DFT results

Y6RuRh5 (Cmmm), (010) surface, 7.2 Å film / HSE06 (remark: doubtful: it includes the strain energy of another functional's geometry) / E_surf 1.46 J/m2